According to DFT (PBE), a slab model of the (010) surface of ScBaGeSi (film thickness ~8 Å, plane indexed on the ordered lattice, Sn replacing the outermost Ge atoms) has a computed VBM–CBM gap of 0.00 eV. At the SCAN level, an atomically thin sheet of NbAlTe4 in P2/m (2L) shows a WF of 5.07 eV. At the PBE0@PBE level, the (010) surface of Cd2ZnSeTe2 in Imm2 (4.3 Å film) shows a computed Eg (direct) of 3.092 eV. According to DFT (PBEsol), the (010) surface of TaPtAl2 in Pmc21 (11.3 Å film) has a WF of 4.09 eV. At the DFT (PBEsol) level, Bi_Se (site 2 of 2) in SnGe4Se2Te3 in Cm (substituted fraction x = 1/6) (remark: doubtful) shows an energy of substitution of 1.18 eV. According to PBE0, Cu3TaSe2S2 in Cmm2 has a computed VBM–CBM gap of 3.43 eV. At the DFT (PBE) level, a (1 0 0)-oriented FeLiP surface in P4/nmm (film 9.1 angstroms in thickness) (remark: doubtful) shows an average DOS within approximately ±0.2 eV of the Fermi level of 0.679 states/eV per atom. At the DFT (r2SCAN) level, a slab model of the (010) surface of Ni2GeSi (film thickness ~12 Å, plane indexed on the ordered lattice, Sn replacing the outermost Ge atoms) shows an average DOS within approximately ±0.2 eV of the Fermi level of 0.411 states/eV per atom.